Simulation summary

According to DFT (HSE06), MnAl3Sb3Se (R3m) (start: HSE06) has a HSE06 generalized Kohn–Sham gap underlying the G₀W₀ calculation of 1.66 eV.